Simulation summary

r2SCAN on r2SCAN+rVV10 geometries run on OH-terminated α-cristobalite SiO₂(101) bearing 4.9 single Si–OH groups per square nanometer, surface O atom (bonded to Si, and to Al of the adsorbate; 0.4 Å below the adsorbate-free surface's top heavy atom) beside the adsorbed product of the step O-AlCl2* + NH3 → O-AlCl(NH2)* + HCl (earlier: AlCl3 monomer binds at O-H and loses Cl as HCl), coverage 0.61 per nm² (remark: the product may have lower forms) finished: Bader charge of O (ground state) = -1.62 e, Bader charge of O (with the core hole, counting its charge) = -0.89 e
ωB97M-V/C-PCM//B3LYP-D4 run on H₃O⁺-assisted cleavage of the Si–N bond of SiF₃-N(SiH₃)₂ (a Si3N4 model cluster) by HF in water, 3 further explicit waters, etchant at 1 mol/L, its parts already together, associative path (remark: this method missed its lab check) finished: Gibbs energy of the reactant complex relative to the separated reactants (25 °C) = 41.3 kJ/mol, Gibbs energy of the first transition state relative to the separated reactants (Si-F forms and H transfer, 25 °C) = 63.2 kJ/mol, Gibbs energy of the first intermediate relative to the separated reactants (adduct, 25 °C) = 63.0 kJ/mol, Gibbs energy of the second transition state relative to the separated reactants (H transfer, 25 °C) = 58.3 kJ/mol, Gibbs energy of the second intermediate relative to the separated reactants (adduct, 25 °C) = 4.5 kJ/mol, Gibbs energy of the third transition state relative to the separated reactants (Si-N breaks, 25 °C) = 10.8 kJ/mol
r2SCAN run on Hf₀.₅Zr₀.₅O₂:Gd (6.25 cat%) in the monoclinic P21/c phase with compensating V_O on 1.56% of sites, stress-free, one quasi-random Hf15Zr15Gd2O63 cell finished: mean static permittivity (at fixed strain) = 18.7, lowest principal static permittivity (at fixed strain) = 15.9, middle principal static permittivity (at fixed strain) = 19.3, highest principal static permittivity (at fixed strain) = 20.9
HSE06 ΔSCF on r2SCAN+rVV10 geometries run on amorphous InGaZnO₄ surface at a coverage of 6.9 OH per nm², surface In atom (bonded to 4 O, and to Cl of the adsorbate; 1.3 Å below the adsorbate-free surface's top heavy atom) beside reacted SiMe3Cl (split into C3H9Si (on O) and Cl (on In)), coverage 0.86 per nm² (remark: its lab check passed, but had no case like this; one small patch, and a learned potential made the glass; the surface is metastable, as it has a lower form; its calibration, in a metal, may not carry over; other products may be lower) finished: core-level In 3d5/2 binding energy (from the vacuum level of the adsorbate-free surface, calibrated to one measured line) = 449.80 eV
r2SCAN on PBEsol geometries run on Os₂Al₃ (I4/mmm), randomly located osmium vacancy defects (V_Os), 6.0 per 100 lattice sites, or 15% of the Os sites finished: rough share of the projected density of states at the Fermi level (on Al) = 12 %, rough share of the projected density of states at the Fermi level (on Os) = 88 %
r2SCAN run on NiSi (Pmmn), r2SCAN structure, axes a < b < c finished: ballistic conductance per area (across the (111) plane) = 0.543 ×10¹⁵ S/m²
PBEsol + dilute-defect thermodynamics with r2SCAN vibrations run on Ni₅Al₃ (Cmmm), nickel self-interstitial (Niᵢ), Ni-Ni dumbbell on Ni's site, oriented about ⟨001⟩, with the a axis shorter than b (remark: not checked against measurements) finished: log10 of the equilibrium concentration per lattice site at 400 °C (stoichiometric crystal) = -26.0, log10 of the equilibrium concentration per lattice site at 400 °C (0.2 at.% excess Al) = -26.5, log10 of the equilibrium concentration per lattice site at 400 °C (0.2 at.% excess Ni) = -25.5
TASK run on Ge on In's site near the interface of amorphous HfO2 on amorphous In2O3, 3.1 Å into the amorphous In2O3 from interface 1 (remark: one site in one model; a metastable level in HSE06; the glass itself may hold the carrier; includes a wider rearrangement of the stack; the same calculation in HSE06 missed its lab check) finished: transition level above valence band of amorphous In2O3 (+3/+2) = 0.94 eV, transition level above valence band of amorphous In2O3 (+2/+1) = 0.12 eV
harmonic transition-state theory on RPBE//rev-vdW-DF2 run on CCHCHO* + O* → CCHCO* + OH* on Co(0001) finished: log10 of the forward rate constant in s⁻¹ (200 °C, per site at unit coverages) = -2.5, log10 of the forward rate constant in s⁻¹ (300 °C, per site at unit coverages) = 0.2, log10 of the forward rate constant in s⁻¹ (400 °C, per site at unit coverages) = 2.0, log10 of the backward rate constant in s⁻¹ (300 °C, per site at unit coverages) = 4.0
r2SCAN run on amorphous In-Ga-Zn-O (In:Ga:Zn = 1:1:2), Zn atom (neighbours O at 1.88, 1.88, 2.00 and 2.30 Å; H at 1.72 Å; nearest metal In at 3.16 Å; 1.72 Å from the defect) at interstitial H (charge 0; as H on metal; nearest metals Zn at 1.7 Å, In at 1.8 Å, Zn at 2.7 Å, Ga at 3.3 Å and In at 3.4 Å) (remark: a learned potential made the glass; the structure isn't a minimum in HSE06; the isotropic part lacks core polarization; this form is never the stable one in HSE06) finished: isotropic ⁶⁷Zn hyperfine coupling = -38.4 MHz, principal ⁶⁷Zn hyperfine value (smallest in size) = -21.2 MHz, principal ⁶⁷Zn hyperfine value (middle in size) = -41.6 MHz, principal ⁶⁷Zn hyperfine value (largest in size) = -52.5 MHz
r2SCAN+rVV10 run on freestanding HfO₂ membrane with (001) faces and 6 cation layers, derived from the tetragonal P42/nmc polymorph, indexed on a 3.6 × 3.6 × 5.2 Å cell, at -1.5% biaxial strain, bare (remark: not checked against measurements) finished: surface energy (mean of both faces, relative to the equally strained crystal) = 1.74 J/m², energy relative to the bulk monoclinic (P21/c) phase without strain = 605.5 meV per cation, energy of the equally strained crystal that it was cut from relative to the bulk monoclinic (P21/c) phase without strain = 158.0 meV per cation, magnitude of the difference between its faces' vacuum levels = 0.00 eV
r2SCAN+rVV10 run on initially clean wurtzite ZnO(10-10) surface after adsorption of 8.9 HBr molecules per nm², removal of one surface atom as H2O(g), 1.34 nm² cell (remark: not checked against measurements; a rebuilt layer, which a real surface needn't reach; an upper bound) finished: removal energy (at the easiest site found, with any ligands taken from the surface) = 2.00 eV
r2SCAN+rVV10 run on cluster of 6 Cu atoms on the clean β-Mo₂N(001) surface, lowest form found, unreacted with the surface (remark: this method missed its lab check; the slab's magnetism may be an artefact; a cluster changed between flat and heaped in this method; the heaped form may be barely stable, or a saddle; the flat form isn't level) finished: binding energy per atom against isolated adatoms (positive if bound) = 0.18 eV, energy to detach one atom as an isolated adatom = 0.12 eV, energy per atom relative to the bulk metal = 0.42 eV, binding energy per atom against free atoms (positive if bound) = 3.72 eV, energy to split into adsorbed clusters of 4 and 2 atoms = 0.98 eV, energy to split into adsorbed clusters of 3 and 3 atoms = 0.73 eV
HSE06 on r2SCAN+rVV10 geometries run on antipolar orthorhombic (Pbca) ZrO2 with Sc on 12.5% of the cation sites and Ta on 12.5% of the cation sites, stress-free, one quasi-random Zr24Sc4Ta4O64 cell (remark: not checked against measurements) finished: calculated band gap (counting any defect levels) = 5.10 eV
r2SCAN + Boltzmann transport run on HfNi2Si2 (I4/mmm) (remark: this method missed its lab check) finished: electron mean free path at 295 K, as ρλ over the phonon-limited resistivity (along a) = 7.73 nm, electron mean free path at 295 K, as ρλ over the phonon-limited resistivity (along c) = 8.64 nm, current-weighted electron mean free path at 295 K (along a) = 8.69 nm, current-weighted electron mean free path at 295 K (along c) = 9.47 nm
RPBE on r2SCAN+rVV10 geometries run on In adatom on a free-standing GaSe monolayer containing a single top-layer Se vacancy (remark: the same calculation in r2SCAN+rVV10 missed its lab check) finished: binding energy (at its deepest site, against the free atom, positive if bound) = 1.31 eV, energy relative to the free atom (at the transition state for passing through) = 1.21 eV, energy relative to an adatom on the pristine sheet (at its deepest site) = -0.87 eV, energy relative to an adatom on the pristine sheet (at the transition state for passing through) = 1.64 eV